First-principles data

Q: What does r²SCAN+rVV10 give for cluster of 6 Ni atoms on Cu(100) (unreacted adsorbed state) (remark: this method missed its lab check)?
A: The energy of the heaped or upright form less the flat-lying form is 0.48 eV.

Q: What does DFT-r2SCAN give for Al/W co-doped tetragonal ZrO₂ (P42/nmc) with 12.5% Al and 6.25% W on the cation sites (σ = 0, single SQS configuration, Zr₂₆Al₄W₂O₆₄) (remark: not checked against measurements; the tetragonal cell is distorted, and is tetragonal only on average)?
A: The minimum pseudocubic lattice parameter is 5.047 Å, the pseudocubic lattice parameter bpc, with apc ≤ bpc ≤ cpc is 5.065 Å and the longest edge of the pseudocubic cell is 5.249 Å.

Task: estimate the ωB97M-V/SMD//B3LYP-D4 result for the aqueous cleavage of the Si-C bond of Si(OH)3-C(SiH3)3 (a cluster model of SiC or SiCO) by HF (3 further explicit waters, etchant at 1 mol/L, associative path) (remark: this method missed its lab check; the change with temperature is unreliable; rough, as its top isn't a saddle).
Answer: ΔG‡ at 80 °C (maximum rise in G from the reactants or any prior minimum) 118.8 kJ/mol and base-10 logarithm of the per-bond Eyring rate in s⁻¹ at 80 °C and an etchant concentration of 1 mol L⁻¹ -4.7

Q: What does LAK ΔSCF on r²SCAN geometries give for an In atom (neighbours O at 2.07, 2.22, 2.27, 2.27 and 2.37 Å; H at 1.73 Å; nearest metal Zn at 2.90 Å; 1.73 Å from the defect) at an O vacancy holding one H (charge -1; as H on metal; the missing O was bonded to 3 In and 1 Zn; nearest metals In at 1.7 Å, Zn at 2.0 Å, Zn at 2.2 Å, Zn at 2.7 Å and Zn at 3.0 Å) in amorphous indium-zinc oxide (1:3 In:Zn) (remark: not checked against measurements; a learned potential made the glass; it may ionize in a larger cell; metals trap two of the electrons, and in HSE06 such forms are almost never as stable as charge +1; without the cell's charged background, about 0.2 eV higher per unit of positive charge)?
A: The In 3d core-level binding energy shift relative to the In average in the defect-free film is -0.24 eV.

Q: What does r²SCAN on r²SCAN+rVV10 geometries give for a surface O atom (bonded to Si, and to Ge of the adsorbate; 0.4 Å below the adsorbate-free surface's top heavy atom) beside the adsorbed product of the step Ge-O-H* + HfCl4 → Ge-O-HfCl3* + HCl (earlier: GeCl4 binds at O-H and loses Cl as HCl, then H2O replaces the grafted group's Cl with OH, releasing HCl (three times)) on α-cristobalite SiO2(101) with 4.9 single silanols per nm² (coverage 0.61 per nm²) (remark: the product may have lower forms)?
A: The Bader effective charge of oxygen in the ground state is -1.49 e and the q_Bader(O) with the core hole (hole charge included) is -0.85 e.

Q: What does DFT-r2SCAN give for the coincidence interface of Ir(111) with N-terminated WC-type TaN(0001) (matched at 16:13 surface cells, rotated by 13.9°, TaN strained by 2.7% and 2.7%) (remark: this method missed its lab check; an idealized interface; the parted face is only metastable)?
A: The W_sep (each side retains its interfacial atoms) is 2.95 J m-2.

Task: estimate the r²SCAN+rVV10 result for AlCl₃ on an isolated h-BN monolayer (no support) (non-dissociative adsorption, θ = 0.74 nm⁻²).
Answer: surface deformation energy 0.45 eV, adsorbate strain energy (distortion/interaction analysis) 0.50 eV, interaction energy of adsorbate and substrate frozen in their adsorbed geometries -1.77 eV, nonlocal correlation contribution to the adsorption energy (dispersion) -0.31 eV, ΔZPE_ads 0.03 eV and largest harmonic wavenumber of the adsorbed species 554 cm-1

Q: What does r²SCAN+rVV10 give for a C atom (bonded to 4 C) of gaseous pivalic acid (tBuCOOH) (isolated-molecule calculation)?
A: The minimum C–C bond length is 1.52 Å and the maximum bond distance r_max(C–C) is 1.54 Å.

Q: What does r²SCAN+rVV10 give for the etch step (*Ge)2(*GeF)SiF + F2(g) → (*Ge)2SiF2 + *GeF2 (F2 breaking the Si-Ge dimer bond; Ge in place of three of the site's Si neighbours) on F-terminated Si(100)-(2×1), one F per dimer atom (1.18 nm² surface cell) (remark: not checked against measurements)?
A: The reaction energy relative to the separated reactants is -7.68 eV.

Task: estimate the ωB97M(2) with measured sublimation enthalpies and rev-vdW-DF2's formation energy of the solid result for the reaction 2 Ni(dmap)2(g) + 2 SiHCl3(g) → Ni2Si(s) + 4 CH3N(CH3)CH2C(CH3)O(g) + SiCl4(g) + 2 H2(g) + 2 HCl(g) (dmap: 1-dimethylamino-2-propoxide) (remark: the same calculation in ωB97M-V missed its lab check).
Answer: enthalpy change of the reaction at 298 K 3.10 eV

Task: estimate the DFT-r2SCAN result for an O atom (bonded to 2 In and 1 Zn at 1.89 to 2.07 Å) in low-density amorphous structure of InGaZnO₄ at 4.75 grams per cubic centimetre (melt-quench model no. 4, without defects) (remark: such values missed their lab check; a learned potential made the glass).
Answer: ¹⁷O quadrupole coupling constant (C_Q) 5.07 MHz and ηQ 0.39

Q: What does transition-state theory on optB88-vdW//r²SCAN+rVV10 give for the reaction O-[C6H11]* + Ru(EtCp)2 → O-Ru(EtCp)* + [C6H11]EtCp (Ru(EtCp)2 = bis(ethylcyclopentadienyl)ruthenium) at a full inhibitor layer of 3-hexyne (bound by hexyne + H* → C6H11*; 2.7 per nm²) on amorphous TiO₂ with 4.1 OH/nm² (at a gas pressure of 10 Pa, in a 1.46 nm² simulation cell) (remark: not checked against measurements; a higher saddle may lie on the way; an unconfirmed saddle; one patch of a glass that a learned potential made; with estimated vibrations)?
A: The Arrhenius activation energy at 250 °C, relative to the adsorbed state is 2.92 eV, the base-10 logarithm of the unimolecular rate constant from the adsorbed state in s⁻¹ at 250 °C is -15.4, the log10 of the reverse rate constant in s⁻¹ at 250 °C is -2.6 and the log10 γ (γ = reaction probability per collision) at 250 °C is -26.0.